Computed values

Q: What does transition-state theory on r2SCAN+rVV10 give for the reaction O-[C4H12NSi]* + Hf(NMe2)4 → O-Hf(NMe2)3* + [C4H12NSi]NMe2* (Hf(NMe2)4 = tetrakis(dimethylamido)hafnium) at a full inhibitor layer of bis(dimethylamino)dimethylsilane (bound by SiMe2(NMe2)2 + H* → SiC4H12N* + C2H7N; 2.0 per nm²), less one molecule per cell, on amorphous TiO₂ surface with an OH density of 4.1 nm⁻² (10 Pa gas pressure, 1.46 nm² cell) (remark: not checked against measurements; from a constrained structure, not a true saddle; one patch of a glass that a learned potential made; the true top may be higher; with estimated vibrations)?
A: The log10 of the prefactor of the reaction from the adsorbed state in s⁻¹ (250 °C) is 13.1 and the log10 of the rate constant of the reaction from the adsorbed state in s⁻¹ (250 °C) is -5.1.